{"formula": "Mn6AlSi", "sg": "Pm-3", "xc": "r²SCAN", "remark": "doubtful", "total magnetic moment per atom [Bohr magnetons per atom]": 1.1}
{"formula": "PtCo2Nb", "sg": "P4/mmm", "xc": "r²SCAN", "total magnetic moment per atom [Bohr magnetons per atom]": 0.2}
{"formula": "hexagonal MnNiGe", "sg": "P63/mmc", "case": "+3% uniaxial strain along [1-100]", "xc": "r²SCAN", "total magnetic moment per atom [Bohr magnetons per atom]": 1.2}
{"formula": "V6MgAs3P", "sg": "P-6m2", "xc": "GGA-PBE", "total magnetic moment per atom [Bohr magnetons per atom]": 0.0}
{"formula": "SnRu3YSi", "sg": "P-6m2", "case": "+3.6% (0001) biaxial strain", "xc": "GGA-PBE", "total magnetic moment per atom [Bohr magnetons per atom]": 0.0}
{"formula": "MnCdSe2", "sg": "Cm", "case": "uniaxial strain ε = +1.5% along [001]", "xc": "r²SCAN", "total magnetic moment per atom [Bohr magnetons per atom]": 0.0}
{"formula": "LaFe3B4O12", "sg": "R32", "case": "+1.5% biaxial strain in the (0001) plane", "xc": "GGA-PBEsol", "remark": "not the ground state", "total magnetic moment per atom [Bohr magnetons per atom]": 0.7}
{"formula": "VLa3O7", "sg": "Cmcm", "xc": "r²SCAN", "total magnetic moment per atom [Bohr magnetons per atom]": 0.0}
{"formula": "Cu2Li2TeO6", "sg": "C2/m", "xc": "PBEsol+U", "total magnetic moment per atom [Bohr magnetons per atom]": 0.0}
{"formula": "CoRh", "sg": "R-3m", "case": "+1.2% (11-20) biaxial strain", "xc": "GGA-PBE", "total magnetic moment per atom [Bohr magnetons per atom]": 1.2}
{"formula": "calcite-type iron borate", "xc": "HSE03", "remark": "not the ground state", "total magnetic moment per atom [Bohr magnetons per atom]": 1.0}
{"formula": "Ni5Pt4Fe2Mn", "sg": "Pmmm", "case": "uniaxial strain ε = -1% along [100]", "xc": "GGA-PBEsol", "total magnetic moment per atom [Bohr magnetons per atom]": 1.2}